Compound	Symmetry	Case	Method	Remark	Result
manganese monoselenide(10-10) slab	P63/mmc	film thickness 6.5 Å	DFT-PBE	not the ground state	work function 4.74 eV
La2ScInO6(010) slab	P21/c	film thickness 5.7 Å	DFT-PBE	-	conduction band minimum below the vacuum level 2.27 eV
K2MgH4	I4/mmm	O substituting for H (2-fold site), under +3.6% of biaxial strain in the (001) plane, 12.5% O	DFT-PBEsol	-	a 4.135 Å; c-axis length 13.12 Å; mean dopant-site bond length (CN = 2) 1.946 Å; volume change per atom -0.371 %
Si7P	R-3m	two widely spaced dopants	rSCAN	doubtful: it includes the strain energy of another functional's geometry	pairwise interaction energy ΔE_int (positive = repulsive) 0.030 eV